| Formula | Space group | Theory | Average electron effective mass [m_0] |
|---|---|---|---|
| Ruddlesden-Popper NaYTiO4 | Pbcm | r2SCAN meta-GGA | 0.94 |
| C19H12N2O2 | C2221 | r2SCAN+rVV10 | 5.40 |
| C15H10Cl2O | P-1 | r2SCAN+rVV10 | 4.90 |
| NaCuH3 | P-1 | r2SCAN meta-GGA | 0.54 |
| Fr2KMoCl6 | Fm-3m | r2SCAN+U+rVV10 | 1.40 |
| Rb2Te3 | Immm | r2SCAN+rVV10 | 0.25 |
| Cd2GeSe4 | I-4 | r2SCAN+rVV10 | 0.16 |
| C3H5N5O2 | C2/c | r2SCAN+rVV10 | 8.90 |
| CaBiInCl6 | P-31c | r2SCAN+rVV10 | 1.50 |
| NaAcSe2 | I41/amd | r2SCAN+rVV10 | 0.66 |
| manganese(III) arsenate (MnAsO4) | Cc | r2SCAN+U | 2.00 |
| CsLiPr2S4 | Cmcm | r2SCAN+rVV10 | 0.59 |